Computed values

Within r2SCAN, strontium magnesium molybdate (Sr2MgMoO6) (No. 14) is found to have an electron density of states mass of 2.5 m_e, an effective density of conduction states at 300 K of 1e+20 per cm³, a distance to the next conduction band of 0.00 eV, a hole mass of 2.5 m_e, a hole density of states mass of 6.9 m_e and an effective density of valence states at 300 K of 4.6e+20 per cm³.
Nd3Si2O8Cl (No. 15) was studied in r2SCAN, where its electron density of states mass equals 1.3 m_e, its effective density of conduction states at 300 K equals 3.6e+19 per cm³, its distance to the next conduction band equals 0.13 eV, its hole mass equals 4.5 m_e, its hole density of states mass equals 6.5 m_e and its effective density of valence states at 300 K equals 4.1e+20 per cm³.
BaCu2GeSe4 (No. 23) was studied in r²SCAN+rVV10, where its electron density of states mass equals 0.37 m_e, its effective density of conduction states at 300 K equals 5.8e+18 per cm³, its distance to the next conduction band equals 1.91 eV, its hole mass equals 0.53 m_e, its hole density of states mass equals 0.53 m_e and its effective density of valence states at 300 K equals 9.7e+18 per cm³.
AcSc(BO3)2 (No. 148) was studied in r2SCAN, where its electron density of states mass equals 5.2 m_e, its effective density of conduction states at 300 K equals 3e+20 per cm³, its distance to the next conduction band equals 0.24 eV, its hole mass equals 5.0 m_e, its hole density of states mass equals 7.8 m_e and its effective density of valence states at 300 K equals 5.5e+20 per cm³.
Within r2SCAN, NaMnS2 (Pmn21) is found to have an electron density of states mass of 2.9 m_e, an effective density of conduction states at 300 K of 1.3e+20 per cm³, a distance to the next conduction band of its spin of 0.00 eV, a hole mass of 1.1 m_e, a hole density of states mass of 2.9 m_e and an effective density of valence states at 300 K of 1.2e+20 per cm³.
Cs2TlCoF6 (No. 71) was studied in r²SCAN+U, where its electron density of states mass equals 24 m_e, its effective density of conduction states at 300 K equals 2.9e+21 per cm³, its distance to the next conduction band of its spin equals 0.24 eV, its hole mass equals 0.98 m_e, its hole density of states mass equals 1.3 m_e and its effective density of valence states at 300 K equals 3.7e+19 per cm³.
K2Li2CeSe4 (C2/m) was studied in r²SCAN+rVV10, where its electron density of states mass equals 30 m_e, its effective density of conduction states at 300 K equals 4.1e+21 per cm³, its distance to the next conduction band equals 0.00 eV, its hole mass equals 2.3 m_e, its hole density of states mass equals 3.1 m_e and its effective density of valence states at 300 K equals 1.4e+20 per cm³.
Within r²SCAN+U, Mn3O2F4 (No. 12) is found to have an electron density of states mass of 8.5 m_e, an effective density of conduction states at 300 K of 6.3e+20 per cm³, a distance to the next conduction band of its spin of 0.09 eV, a hole mass of 5.0 m_e, a hole density of states mass of 5.5 m_e and an effective density of valence states at 300 K of 3.2e+20 per cm³.